formula & space group & functional & remark & result & measured \\
\hline
Ag2 Co1 Ge1 Se4 & #31 & PBEsol & not the ground state & mass per unit volume 5.914 g cm⁻³; average nearest-neighbour interatomic distance 2.393 angstrom; lattice parameter a 7.768 angstrom; unit-cell parameter b 7.162 angstrom; lattice constant c 6.694 angstrom; average nearest-neighbor distance at the 4-coordinate Co site 2.325 angstrom & - \\
Ni1 O6 Pb1 Pt2 & #65 & r²SCAN & - & mass per unit volume 10.36 g cm⁻³; average nearest-neighbour interatomic distance 1.980 angstrom; lattice parameter a 7.218 angstrom; unit-cell parameter b 10.20 angstrom; lattice constant c 3.274 angstrom; average nearest-neighbor distance at the 4-coordinate Ni site 1.897 angstrom & - \\
MnIr3Al2 & P4/mmm & PBEsol & not the ground state & mass per unit volume 14.08 g cm⁻³; average nearest-neighbour interatomic distance 2.582 angstrom; lattice parameter a 2.998 angstrom; lattice constant c 8.996 angstrom; first-shell ⟨d⟩ at the Ir site 2.733 angstrom & - \\
Bi1 Ga1 Te3 & #160 & r²SCAN & - & mass per unit volume 7.381 g cm⁻³; average nearest-neighbour interatomic distance 3.015 angstrom; lattice parameter a 4.258 angstrom; lattice constant c 28.44 angstrom; average nearest-neighbor distance at the 6-coordinate Ga site 2.961 angstrom & - \\
Pb3 S4 Zn1 & #31 & HSE06 & - & mass per unit volume 6.614 g cm⁻³; average nearest-neighbour interatomic distance 2.562 angstrom; lattice parameter a 11.26 angstrom; unit-cell parameter b 6.029 angstrom; lattice constant c 6.032 angstrom; average nearest-neighbor distance at the 6-coordinate Zn site 2.851 angstrom & - \\
Ti4NiRh & P4/mmm & r²SCAN & - & mass per unit volume 6.559 g cm⁻³; average nearest-neighbour interatomic distance 2.646 angstrom; lattice parameter a 3.030 angstrom; lattice constant c 9.735 angstrom; average nearest-neighbor distance at the 8-coordinate Ni site 2.617 angstrom & - \\
Ge1 Pt2 Sb1 Sr1 & #129 & r²SCAN & - & mass per unit volume 10.36 g cm⁻³; average nearest-neighbour interatomic distance 2.718 angstrom; lattice parameter a 4.618 angstrom; lattice constant c 10.10 angstrom; average nearest-neighbor distance at the 4-coordinate Sb site 2.728 angstrom & - \\
Hf1 Pt2 S8 Sn1 & #10 & r2SCAN+rVV10 & - & mass per unit volume 6.249 g cm⁻³; average nearest-neighbour interatomic distance 2.467 angstrom; lattice parameter a 6.237 angstrom; unit-cell parameter b 3.588 angstrom; lattice constant c 11.21 angstrom; angle β between the conventional lattice vectors a and c 90.62 deg & - \\
Al3 Cu5 Ni4 & #156 & r²SCAN & - & mass per unit volume 7.592 g cm⁻³; average nearest-neighbour interatomic distance 2.453 angstrom; lattice parameter a 4.024 angstrom; lattice constant c 9.879 angstrom; first-shell ⟨d⟩ at the Ni site 2.600 angstrom & - \\
Ni3 Pb1 & #221 & r²SCAN & - & mass per unit volume 11.90 g cm⁻³; average nearest-neighbour interatomic distance 2.664 angstrom; lattice parameter a 3.768 angstrom; average nearest-neighbor distance at the 12-coordinate Ni site 2.664 angstrom & - \\
As2 B7 In1 P6 & #156 & r²SCAN & - & mass per unit volume 3.959 g cm⁻³; average nearest-neighbour interatomic distance 2.020 angstrom; lattice parameter a 3.190 angstrom; lattice constant c 25.04 angstrom; average nearest-neighbor distance at the 4-coordinate In site 3.088 angstrom & - \\
Cr2 N5 Nb2 V1 & #160 & PBEsol & - & mass per unit volume 7.320 g cm⁻³; average nearest-neighbour interatomic distance 2.050 angstrom; lattice parameter a 3.019 angstrom; lattice constant c 35.43 angstrom; average nearest-neighbor distance at the 6-coordinate Nb site 2.168 angstrom & - \\
AgAuCu2In8 & I4/mmm & r²SCAN & - & mass per unit volume 8.389 g cm⁻³; average nearest-neighbour interatomic distance 2.752 angstrom & - \\
Pt4 Ta1 V3 & #25 & r²SCAN & - & mass per unit volume 15.35 g cm⁻³; average nearest-neighbour interatomic distance 2.579 angstrom; lattice parameter a 3.224 angstrom; unit-cell parameter b 6.435 angstrom; lattice constant c 5.809 angstrom; average nearest-neighbor distance at the 14-coordinate Pt site 2.894 angstrom & - \\
Cd1 Ge3 Se2 Te2 & #160 & r²SCAN & - & mass per unit volume 5.993 g cm⁻³; average nearest-neighbour interatomic distance 2.762 angstrom; lattice parameter a 4.132 angstrom; lattice constant c 41.79 angstrom; average nearest-neighbor distance at the 6-coordinate Ge site 2.962 angstrom & - \\
As1 Sb1 & #11 & r2SCAN+D3(BJ) & - & mass per unit volume 5.537 g cm⁻³; average nearest-neighbour interatomic distance 2.606 angstrom; lattice parameter a 4.599 angstrom; unit-cell parameter b 3.845 angstrom; lattice constant c 6.672 angstrom; angle β between the conventional lattice vectors a and c 91.25 deg & As1 Sb1 (hexagonal, R-3m): density = 6 g/cm³ (298 K) \\